First-principles data

With r2SCAN+D4, we obtain for (SBr2Cl)(SO3Cl) (space group P-1) (species: SO2) a SO2 release energy of 0.55 eV per molecule and a first-step weight loss due to SO2 release of 18.7 %.